* Bi2MgTe4 (R-3m), +3.6% shear strain between [0001] and [1-100]: HSE06+D3(BJ) theoretical band-gap energy 0.92 eV
* ZnNb4SiC2 (P-6m2), on the lattice of Nb4ZnAlC2: PBEsol theoretical band-gap energy 0.00 eV
* wurtzite ZnO, +2.4% biaxial strain in the (10-10) plane: r²SCAN+D4 theoretical band-gap energy 1.12 eV; vs measured: unstrained ZnO (hexagonal, P63mc): band gap 3.3 eV
* rhombohedral MoS2, -1.5% uniaxial strain along [11-20]: GFN1-xTB (tight binding) (remark: doubtful: it relaxed to a cell whose proportions differ from the given one's by over 8%) theoretical band-gap energy 1.12 eV
* Y5C (C2/m): HSE12s theoretical band-gap energy 0.00 eV
* cubic KBH4 (F-43m): TASK theoretical band-gap energy 8.69 eV
* PtWNb6 (I4/mmm): HSE06 theoretical band-gap energy 0.00 eV
* GaScMg3O6 (R3m): r2SCAN theoretical band-gap energy 3.41 eV
* Sc2Pb (P63/mmc), on the lattice of Sc2Sn: HSE06 theoretical band-gap energy 0.00 eV
* AgF (I4/mmm), on the lattice of HgF: HSE06 theoretical band-gap energy 1.56 eV; vs measured: unstrained AgF (rocksalt, Fm-3m): band gap 2.8 eV (indirect)
* SnTi3C (Pm-3m): HSE06 theoretical band-gap energy 0.00 eV
* C15 Cr2Ta: r²SCAN+SOC theoretical band-gap energy 0.00 eV